## α-CdSO4
HSE06+D3 results
E_f: -1.5 eV atom⁻¹
experiment: formation enthalpy -933.4 kJ/mol (single crystal, 298 K)